DFT results

BY (Cmcm, No. 63), (1 0 0) facet, 5.3 Å film by r2SCAN => specific surface energy 1.7 J m⁻²
I4In2Sr (C2/m, No. 12), (1 0 0) facet, 12.2 Å film by PBEsol => specific surface energy 0.1 J m⁻²